ordered Hf0.5Zr0.5O2 (Cmmm, No. 65), manganese-for-zirconium substitution (MnZr), μ_i = μ_i(pure element) for every species by r2SCAN with HSE06 band edges (remark: not checked against measurements) -> defect formation energy at mid-gap 5.58 eV, ground-state defect charge for E_F − E_V = E_g/2 -1 e
stibnite (S3Sb2), tin-for-sulfur substitution (SnS), 4c Wyckoff site, 3 Sb neighbors at an average of 2.75 Å, chemical potentials referenced to the elemental phases (Δμ_i = 0) by rev-vdW-DF2 with HSE06 band edges (remark: not checked against measurements) -> defect formation energy at mid-gap 1.46 eV, ground-state defect charge for E_F − E_V = E_g/2 0.00 e